With r2SCAN with HSE06 band edges, we obtain for F on O's site in K2UO4 in I4/mmm (site 4e at 0 0 0.15) an emission width at 300 K (hole capture at charge 0) of 0.69 eV.
Calculations on a (201̄)-oriented surface of monoclinic Ba₂Bi₂O₂S₃ in C2/m (outermost layer S, subsurface Bi, from the bulk band edges) with r2SCAN+rVV10 yield an electron affinity of 3.16 eV.
With r2SCAN with HSE06 band edges, we obtain for C(O) in rhombohedral Sc₆TeO₁₂ in R3̄ (on the 18f position with (x, y, z) = (0.03, 0.19, 0.88)) a transition level above valence band (-1/-2) of 3.55 eV and a transition level below conduction band (-1/-2) of 1.85 eV.
With r²SCAN, we obtain for a (201)-oriented surface of alpha-SrTa₂O₆ (outermost layer 2 O, subsurface SrO₂) a filled surface states above valence top of 0.50 eV and a tensile surface stress averaged over directions of 1.2 N/m.
Calculations on the (10-11) surface of BaCu2Si in R-3m (ending in half a plane of Si over Cu) with r²SCAN yield a surface energy of 0.97 J/m2.
Calculations on rhombohedral SiPF in R3m with r2SCAN+rVV10 yield an energy above hull of 81 meV/atom, a cohesive energy of 4.52 eV/atom and a density of 2.27 g/cm³.
Calculations on O(Se) in 3R-MoSe₂ (Wyckoff site 3a, (x, y, z) = (0, 0, 0.25), atomic chemical potentials minimizing the defect formation energy) with r2SCAN+rVV10 with HSE06 band edges yield a formation energy with Fermi level at valence band top (charge 0) of 0.61 eV.
With r2SCAN+U, we obtain for a (011̄2)-oriented surface of rhombohedral Fe₂(SO₄)₃ in R3̄ (outermost layer a half-occupied layer of O, subsurface O) a filled surface states above valence top of 0.40 eV and a tensile surface stress averaged over directions of 0.6 N/m.